Compound	Symmetry	System	Functional	Electron affinity (EA) [eV]
Mg2C3	C2/m	(010) surface, 7.0 Å film	GGA-PBEsol	2.63
ordered UO$_2$Br$_{0.5}$Cl$_{0.5}$	-	nanosheet	TASK	5.75
Ba$_2$HgPSb	P2$_1$/m	(010) slab, slab thickness = 11.7 Å	DFT-LDA	3.36
Lu$_2$Te$_3$	Fddd	(010) slab, slab thickness = 11.9 Å	HSE	3.93